Calculated properties

one S atom on a free-standing graphene sheet with a 21.8° pentagon–heptagon tilt boundary, where it comes down on the surface | r2SCAN+rVV10 | guest–midplane distance 2.04 Å | Bader net charge Q_S -0.11 e | magnetic moment in the PAW sphere of S 0.00 Bohr magnetons | minimum guest-to-sheet sulfur–carbon distance r_min 1.90 Å | maximum displacement d_max of any atom in the sheet 0.67 Å | total magnetic moment μ_tot (spin contribution) 0.00 Bohr magnetons
HCOO on MeCp-covered Rh(211) (MeCp coverage 1.7 nm⁻²), periodic surface cell of 1.78 square nanometres | optB88-vdW//rev-vdW-DF2 (remark: the same calculation in rev-vdW-DF2 missed its lab check on clean surfaces; the layer has a lower arrangement that the search missed) | formation energy (gas-phase references: H2O, CH4, H2) 0.40 eV
V_N defect in the interface region of Al2SiO5 on GaN(0001), GaN side of interface 1, the Ga-face (0001) of GaN facing Al2SiO5, 1.5 Å in, 4 Ga neighbours | HSE06 hybrid DFT (remark: one site in one model) | net magnetic moment (spin only) in charge state -3 0.00 Bohr magnetons | closest Ga–Ga distance across the vacancy at charge -3 2.47 Å
wurtzite GaN alloyed with Mg and Zr at 8.33% and 8.33% of the cation sites, respectively, (0001) film under 0% biaxial strain, one quasirandom Ga40Mg4Zr4N48 supercell, lowest of the unconstrained polarization-reversal paths found, 48 f.u. reversed | r2SCAN meta-GGA (remark: not checked against measurements) | polarization reversal barrier 97.8 meV per formula unit
the reaction Ir(C2H4)2(acac)* → Ir(C2H4)2* + acac* on Ir(100), acac: acetylacetonate | RPBE//rev-vdW-DF2 (remark: this method puts whole depositions too far uphill; a bond is so stretched that an adsorbate may be little more than its pieces) | surface reaction energy ΔE, each adsorbate in its own cell -1.34 eV
shorted capacitor of wurtzite Al0.67Sc0.33N (0001) on Pt(111) and under W-ended WN(0001), 8 cation planes thick, ordered alloy with zigzag chains of the rarer cation, fcc Pt and NiAs-type WN strained to fit the film, abrupt single-domain model, at the bottom electrode | RPBE on r2SCAN+rVV10 geometries (remark: the same calculation in r2SCAN+rVV10 missed its lab check; includes any change in the interface's bonding) | change in the interfacial barrier EC − EF on ferroelectric switching (P away from minus toward the electrode) -0.41 eV
amorphous ternary oxide containing indium and zinc in a mole ratio of 2 to 1, O atom (bonded to 2 In and 1 Zn; 2.91 Å from the defect) at an O vacancy holding one H (charge +1; as H on metal; the missing O was bonded to 3 In; nearest metals In at 2.1 Å, In at 2.2 Å, In at 2.5 Å, Zn at 3.1 Å and Zn at 3.1 Å) | r2SCAN meta-GGA (remark: such values missed their lab check; a learned potential made the glass) | nuclear quadrupole coupling constant C_Q of ¹⁷O 3.13 MHz | EFG tensor asymmetry 0.62
dissociation of adsorbed SiHCl3 into SiHCl2* and Cl* on the Ni/Si-terminated (111) surface of NiSi at a Cl precoverage of 6.9 nm⁻², periodic surface cell of 1.16 square nanometres | RPBE//rev-vdW-DF2 (remark: the layer rearranges into a higher form than its reference, and a lower one may exist; the reactant is unbound in this method, so this means little) | activation energy from the adsorbed reactant 2.84 eV
A-La2O3, oxygen self-interstitial complexed with hafnium on the lanthanum site, charge +2, spin 1/2, about C1 symmetry, nucleus: Hf with 6 O at 2.05 to 2.27 Å, part of the defect, 3.2 Å from the atom with the most spin | HSE06 hybrid DFT | Voronoi spin population of the atom -0.011 electrons | d-projected spin magnetization within the atom's PAW sphere -0.008 electrons
GaSb [F-43m], in biaxial tension in (110), equal strains in the plane, free along its normal | r2SCAN meta-GGA | average biaxial true stress at 12% equibiaxial strain 8.49 GPa | average biaxial true stress at 14% equibiaxial strain 8.91 GPa | average biaxial true stress at 16% equibiaxial strain 9.12 GPa | average biaxial true stress at 18% equibiaxial strain 9.08 GPa
Ga-substituted m-phase Hf0.25Zr0.75O2 (P21/c) with a Ga cation fraction of 6.25% and a compensating O-vacancy fraction of 1.56%, relaxed lattice parameters and positions (zero stress), one Zr23Hf7Ga2O63 SQS, no configurational averaging | r2SCAN+rVV10 (remark: not checked against measurements) | ⟨ε∞⟩ 4.74
MoF6 adsorbed at the hydroxylated (111) facet of bixbyite-structured In2O3 bearing 3.4 bridging OH groups per nm², non-dissociative adsorption, θ = 0.56 nm⁻² | HSE06-D3//r2SCAN+rVV10 (remark: not checked against measurements; at best metastable, as a reacted form is lower in r2SCAN+rVV10; a bond of the surface opens) | adsorption energy, defined as E(adsorbate/surface) − E(surface) − E(free adsorbate) -2.05 eV